| Crystal | System | Functional | Remark | Result |
|---|---|---|---|---|
| amorphous Si2N2O | reaction Si-N + H2 → Si-H + H-N of one molecule with one Si-N bond, at one 1.73 Å bond picked as typical, with the attacked Si bonded to 1 O and 3 N, and the leaving N to 3 Si at angles of 86° and 119° to the bond, in the product | r²SCAN+rVV10 | a learned potential made the glass; the attacked bond doesn't fully break | distance from the attacked Si to the leaving N 2.01 Å; distance from the attacked Si to the molecule's attacking H 1.44 Å; distance from the molecule's attacking H to the transferred H 2.49 Å; distance from the leaving N to the transferred H 1.03 Å |
| amorphous Si44N62H26 (a model of SiN:H at 20 at.% H concentration) | reaction Si-N + H2 → Si-H + H-N of one molecule with one Si-N bond, product, from one representative scissile bond (1.71 Å) with the attacked Si centre bound to 4 N and the leaving-group N bound to 3 Si at 117° and 126° to the scissile bond | r²SCAN+rVV10 | the glass is a bond-switching model; the attacked bond doesn't fully break | distance from the attacked Si to the leaving N 1.88 Å; distance from the attacked Si to the molecule's attacking H 1.50 Å; distance from the molecule's attacking H to the transferred H 3.15 Å; distance from the leaving N to the transferred H 1.04 Å |
| hydrogenated amorphous silicon carbon nitride (SiCN:H) with 21 at.% H (model composition Si46N32C26H28) | reaction Si-N + NH3 → Si-NH2 + H-N of one molecule with one Si-N bond, at one 1.79 Å bond picked for a low transition state and for a low product, with the attacked Si bonded to 1 H and 3 N, and the leaving N to 3 Si at angles of 89° and 120° to the bond, with the molecule beside it, before it reacts | r²SCAN+rVV10 | the glass is a bond-switching model | distance from the attacked Si to the leaving N 2.04 Å; distance from the attacked Si to the molecule's N 1.93 Å; distance from the molecule's N to the transferred H 1.03 Å; distance from the leaving N to the transferred H 2.56 Å |
| amorphous SiOCN with 11% H (modelled as Si40O40N18C10H14) | reaction Si-N + H2 → Si-H + H-N of one molecule with one Si-N bond, at one 1.71 Å bond picked as typical, with the attacked Si bonded to 1 O and 3 N, and the leaving N to 3 Si at angles of 117° and 135° to the bond, with the molecule beside it, before it reacts | r²SCAN+rVV10 | the glass is a bond-switching model | distance from the attacked Si to the leaving N 1.73 Å; distance from the attacked Si to the molecule's attacking H 2.73 Å; distance from the molecule's attacking H to the transferred H 0.73 Å; distance from the leaving N to the transferred H 2.15 Å |